crystal  space group  functional  remark  electron effective mass [m_e]
Ti-Au-In compound TiAuIn  F-43m, cubic  DFT (r2SCAN)  -  0.68
LuSc3In2N6  P3m1  DFT (PBEsol)  -  0.32
SrLiAs (strontium lithium arsenide)  P6<sub>3</sub>/mmc, hexagonal  optB88-vdW  -  0.40
GaAl<sub>3</sub>InBAs<sub>6</sub>  Cm, monoclinic  DFT (r2SCAN)  -  0.13
MnInGaTe4  I-4  hybrid DFT (HSE06)  not the ground state  0.58
HgZn3Se3Te  P3m1  DFT (r2SCAN)  -  0.08
ordered Cd<sub>0.5</sub>Mg<sub>0.5</sub>S<sub>0.25</sub>Te<sub>0.5</sub>Se<sub>0.25</sub>  Amm2, orthorhombic  DFT (r2SCAN)  -  0.18
RbKNaP  P63mc  rSCAN  -  0.16
NaAgC<sub>2</sub> (sodium silver carbide)  P4/mmm, tetragonal  vdW-DF2  -  0.40
IrSnS  P21/c  DFT (r2SCAN)  -  1.52
Li2TaBiO6  R3  MS1  -  0.72
Au<sub>2</sub>SiS<sub>3</sub>  Cmc2<sub>1</sub>, orthorhombic  DFT (r2SCAN)  -  0.51
Ag<sub>2</sub>AcScSe<sub>4</sub> (silver actinium scandium selenide)  P2/m, monoclinic  DFT (PBEsol)  -  0.48
NbSbP2O10  P4mm, no. 99  AK13  -  0.39
Ru<sub>4</sub>As<sub>6</sub>BiP  Cm, monoclinic  HSEsol  -  0.63
Ca<sub>2</sub>MgTe<sub>3</sub> (calcium magnesium telluride)  P-3m1, trigonal  DFT (PBEsol)  -  0.37